First-principles data

amorphous InGaZnO4 with 6.9 OH/nm², loss peak (mostly the O-H stretch of hydrogen-bonded OH bonded to In and Zn) in the infrared difference spectrum (after less before, reacting groups only, field normal to the surface, 20 cm-1 line width) of the step O-H* + AlMe3 → O-AlMe2* + CH4, lateral cell size 1.2 nm²; r2SCAN+rVV10 (remark: not checked against measurements; one small patch, and a learned potential made the glass; the product may have lower forms); loss of infrared intensity per cell, expressed as that of a single line of equal height: 7.9 km/mol
Q³ α-cristobalite SiO2(101) surface (4.9 SiOH nm⁻²), loss peak (mostly the O-H stretch of weakly hydrogen-bonded OH bonded to Si; the higher in wavenumber of 2 such) in the infrared difference spectrum (after less before, reacting groups only, field normal to the surface, 20 cm-1 line width) of the step O-HfI3* + NH3 → O-HfI2(NH2)* + HI (earlier: HfI4 binds at O-H and loses I as HI), lateral cell size 1.6 nm²; r2SCAN+rVV10 (remark: not checked against measurements; the product may have lower forms); loss of infrared intensity per cell, expressed as that of a single line of equal height: 2.4 km/mol